monoclinic Mg2V2I3Br5 (Cm); SCAN0 (remark: not the ground state); largest single-site spin moment (m_max): 2.696 μ_B